DFT results

adsorbate-free rutile-type TiO2(110), ordered monolayer of the carboxylic acid C9H18O2 (R-COOH → RCOO* + H*, R = octyl, H* on a surface anion), packing density 2.61 molecules/nm², 1 per supercell by r2SCAN+rVV10 on rev-vdW-DF2 geometries (remark: not checked against measurements; sensitive to the slab's thickness) → reaction energy per molecule (from the uncoated surface and the gas, negative if favourable) -2.44 eV
clean tantalum (110) surface, ordered monolayer of the thiol C11H24S (R-SH → RS* + ½ H2, R = undecyl), packing density 5.21 molecules/nm², 2 per supercell by r2SCAN+rVV10 on rev-vdW-DF2 geometries (remark: not checked against measurements) → reaction energy per molecule (from the uncoated surface and the gas, negative if favourable) -3.74 eV, work function of the uncoated surface 5.02 eV
clean copper (100) surface, ordered monolayer of the thiol C6HF5S (R-SH → RS* + ½ H2, R = pentafluorophenyl), packing density 3.94 molecules/nm², 2 per supercell by BEEF-vdW on rev-vdW-DF2 geometries (remark: not checked against measurements; without the metal adatoms that real thiolates bind) → reaction energy per molecule (from the uncoated surface and the gas, negative if favourable) -1.47 eV
bare AlN(10-10), ordered monolayer of the carboxylic acid C7H6O2 (R-COOH → RCOO* + H*, R = phenyl, H* on a surface anion), 2.59 molecules per nm², 2 per cell by rev-vdW-DF2 (remark: not checked against measurements) → reaction energy per molecule (from the uncoated surface and the gas, negative if favourable) -4.79 eV, reaction energy per area (from the uncoated surface and the gas, negative if favourable) -12.4 eV/nm²
clean aluminum (111) surface, ordered monolayer of the thiol C4H10S (R-SH → RS* + ½ H2, R = butyl), packing density 3.63 molecules/nm², 1 per supercell by r2SCAN+rVV10 on rev-vdW-DF2 geometries (remark: not checked against measurements; a thicker slab binds a little more weakly) → reaction energy per molecule (from the uncoated surface and the gas, negative if favourable) -1.48 eV
bare NiAl(110), ordered monolayer of the phosphonic acid C11H23O3P (R-PO(OH)2 → RPO3H* + ½ H2, R = undec-10-enyl), 3.46 molecules per nm², 2 per cell by rev-vdW-DF2 (remark: not checked against measurements) → reaction energy per molecule (from the uncoated surface and the gas, negative if favourable) -3.04 eV, reaction energy per area (from the uncoated surface and the gas, negative if favourable) -10.5 eV/nm², work function of the uncoated surface 4.92 eV